crystal, space group, functional, remark, mixing enthalpy with respect to Cmc21 BiInS3 and Cmc21 GaInS3 [meV/atom]
BiGaIn2S6, Cm, r2SCAN+rVV10, doubtful: it includes the strain energy of another functional's geometry, 82.42